Computed values

Task: estimate the r2SCAN result for the (110) surface plane of HfSnO₄ [No. 65] (outermost layer O, subsurface Hf and, on the other side, outermost layer O, subsurface Sn).
Answer: avg. surface energy γ_s 1.45 J/m^2, offset of the empty surface band minimum below the bulk CBM 0.16 eV and mean surface stress (f_xx + f_yy)/2 (tension positive) 1.2 N/m